r²SCAN molecular dynamics gives one impact of a neutral 50 eV Ar atom on hydroxylated m-HfO$_2$($\bar{1}$11) (terminal OH 2.3 nm⁻², bridging OH 2.3 nm⁻²) with 4.6 nm⁻² of OH then replaced by F (at normal incidence onto a 0 K slab, aimed 0.1 Å from the highest Hf, flight line 1.88 Å from F (0.6 Å above the top) and 0.10 Å from Hf (0.4 Å below the top), depth below the top host atom, heights above it negative) (remark: the pseudopotentials make the closest collision's repulsion too high; one trajectory, not a mean) a slab KE at t = 26.8 fs of 23.60 eV, a slab KE at t = 33.7 fs of 25.72 eV, a slab KE at t = 40.1 fs of 23.33 eV, a slab KE at t = 46.4 fs of 21.82 eV, a slab KE at t = 86.7 fs of 11.01 eV and a slab KE at t = 422.5 fs of 8.33 eV.
r²SCAN molecular dynamics gives one impact of a neutral 25 eV Cl atom on bare TiN(100) (incident along the normal, on a line that passes 1.08 Å from N at the top and 1.12 Å from Ti 0.2 Å below the top, slab at 0 K, depths below the host's highest atom, negative above it) (remark: the total energy wasn't well conserved; one trajectory, not a mean) a slab KE at t = 0.7 fs of 0.00 eV, a slab KE at t = 5.8 fs of 0.05 eV, a slab KE at t = 10.9 fs of 0.23 eV, a slab KE at t = 16.3 fs of 0.88 eV, a slab KE at t = 21 fs of 3.27 eV and a slab KE at t = 24.9 fs of 8.50 eV.
r²SCAN molecular dynamics gives one impact of a neutral 25 eV Xe atom on non-crystalline SiO$_2$ with F, in reconstructed form (0° off-normal, 0 K slab, initial line of flight 0.56 Å from F (z = 1.4 Å) and 0.92 Å from Si (z = 2.3 Å), depth z positive into the slab from the outermost host atom) (remark: the total energy wasn't well conserved; one trajectory, not a mean; a learned potential made the glass) a slab KE at t = 85 fs of 7.62 eV, a slab KE at t = 191.8 fs of 6.80 eV, a slab KE at t = 317.8 fs of 5.00 eV, a slab KE at t = 473.8 fs of 3.60 eV, a slab KE at t = 590.8 fs of 2.40 eV and a slab KE at t = 632.8 fs of 2.27 eV.